formula & space group & system & method & remark & energy of formation [eV per atom] & experiment \\
\hline
AlAgTe2 & P-421m & - & PBE & - & -0.2 & - \\
ordered AlAs0.75Sb0.25 & Cm & - & r2SCAN+D4 & - & -0.5 & - \\
ordered Sn0.25Ge0.5Si0.25 & Cm & Cm ordered phase, 62% dissimilar pairs & revTPSS & doubtful: it includes the strain energy of another functional's geometry & 0.1 & - \\
Al5Rh4Co & P4/m & - & BLYP & doubtful: it includes the strain energy of another functional's geometry & -0.9 & - \\
ordered Mg0.5Zn0.5Se & Fd-3m & - & PET-OMat-S (machine-learned potential) & - & -0.8 & - \\
Al3AgSn & Cm & - & SCAN & doubtful: it includes the strain energy of another functional's geometry & 0.1 & - \\
ZrSSe & P2_1/m & - & LDA & doubtful: it includes the strain energy of another functional's geometry & -1.5 & - \\
In4Al2P3As3 & Pmm2 & - & PBE+D3 & - & -0.4 & - \\
Co2FeCrN4 & Cm & - & MACE-MPA-0 (machine-learned potential) & - & -0.1 & - \\
NbBiBa2O6 & P4/mmm & - & PBE & - & -2.3 & - \\
CuNi2Ru & R3m & - & MACE-MPA-0 (machine-learned potential) & - & 0.1 & - \\
BiAsS4 & I41/a & - & PBE & - & 0.0 & - \\
Cu2MgHfSe4 & P-3m1 & - & PET-OMat-S (machine-learned potential) & - & -0.6 & - \\
tungsten triselenide & Imma & - & PBEsol & - & -0.1 & - \\
MgHg5S3Se3 & Pm & - & LAK & doubtful: it includes the strain energy of another functional's geometry & -0.3 & - \\
wurtzite ZnTe & P63mc & - & PBE+D3(BJ) & - & -0.4 & ZnTe (zincblende, F-43m): formation enthalpy -120.5 kJ/mol (298 K) \\
Fe5Sc3C2 & P4/mbm & - & PBE & - & -0.1 & - \\
Al4NiCo2Mn & Cmmm & - & PW91 & doubtful: it includes the strain energy of another functional's geometry & -0.5 & - \\
InBAsSb & R3m & - & RPBE+D3 & doubtful: it includes the strain energy of another functional's geometry & 0.2 & - \\
ordered Sr0.5Ca0.5TiO3 & Cmcm & - & MACE-MPA-0 (machine-learned potential) & - & -3.3 & - \\
Zn3HgSeTe3 & R3m & - & PBEsol & - & -0.3 & - \\
SnSrAg2S4 & C2/m & - & LDA & - & -0.8 & - \\
TaSiC2 & P63mc & - & LDA & doubtful: it includes the strain energy of another functional's geometry & 0.1 & - \\
RuPdNi2Si4 & Pm & - & PBEsol & - & -0.6 & - \\
ordered Ta0.25Nb0.75Te2 & P2/m & - & LDA & doubtful: it includes the strain energy of another functional's geometry & -0.4 & - \\
ordered TaSi1.5Ge1.5C & R3m & - & SCAN & doubtful: it includes the strain energy of another functional's geometry & 0.4 & - \\
TiGe & P-3m1 & - & PET-MAD-S 1.6 (machine-learned potential) & - & 0.1 & - \\
ordered Ga0.5Al0.5P & P3m1 & P3m1 ordered phase, 25% dissimilar pairs & PBE & - & -0.5 & - \\
ReMo2SnS8 & P3m1 & - & r2SCAN & doubtful: it includes the strain energy of another functional's geometry & -0.5 & - \\
CrCuTe2 & P-3m1 & - & vdW-DF-cx & - & 0.0 & - \\
Cu2Ni & Fm-3m & - & SevenNet-0 (machine-learned potential) & - & 0.4 & - \\
Zr3N2 & R-3m & - & PBEsol & doubtful: it includes the strain energy of another functional's geometry & -1.8 & - \\